DFT results

## Ni (nickel) (No. 225), step running along the [010] direction on the (100) facet, unreconstructed, one layer high, from the vicinal (401) surface with terraces 6.9 Å wide
DFT (PBEsol) results
remark: such dipoles came out smaller than the few measured ones
electric dipole moment of one repeat length of step (positive for work function change ΔΦ < 0): 0.181 D